DFT results

[r²SCAN] Ga5NPAs3 [Cm]: calculated minimum direct energy gap = 0.262 eV
[rMS-RPBEl] IrFeTi2 [Fm-3m], (110)-oriented surface, 6.4 Å thick (remark: doubtful): density of electronic states g(E) within roughly 0.2 eV on either side of the Fermi level = 0.800 states/eV per atom, spin polarization around the Fermi energy = -12.75 %, maximum site-projected spin moment = 1.581 Bohr magnetons
[GGA-PBEsol] Ga4In2P3As3 [P1], Sn_In center (next to 2 As and 2 P), site fraction 1/4 (remark: doubtful): substitution energy = 0.75 eV
[BEEF-vdW] ZnCuP2O7 [C2/c]: maximum site-projected spin moment = 0.658 Bohr magnetons
[HSE] cubic Ca2Sn [Fm-3m], (111) surface, 8.6 Å film (remark: doubtful: it includes the strain energy of another functional's geometry): surface energy = 0.46 J/m²
[r²SCAN] Cu4NiPtCo2 [P3m1], (11-20)-oriented surface, 3.8 Å thick: surface energy = 1.98 J/m²
[r2SCAN+rVV10] Al5Si [P-62m], (10-10)-oriented surface, 4.2 Å thick: calculated band gap = 0.00 eV
[r²SCAN] In4AuIrSr2 [Amm2], (010)-oriented surface, 9.0 Å thick: surface energy = 0.94 J/m²
[r2SCAN+D3(BJ)] Cu2Pd3 [I4/mmm]: calculated band gap = 0.00 eV
[r²SCAN] Nb2Ta8C5 [P-1], neutral Va_Ta center (site 2 of 4), 30-atom host supercell: average outward breathing displacement of the defect's nearest neighbours = 0.074 Å, maximum host-atom displacement = 0.079 Å
[HSE03] PtRh9Ir2 [P4/mmm], neutral H_i center, 48-atom host supercell (remark: doubtful: the result may have an error that comes from the set-up or the analysis): density of electronic states g(E) within roughly 0.4 eV on either side of the Fermi level = 1.001 states/eV per atom
[HSE] MoW2Se2Te4 [P-6m2]: calculated maximum bandgap in the neighbourhood of the Fermi energy = 0.374 eV, calculated energy of the lowest unoccupied state relative to the highest occupied state = 0.374 eV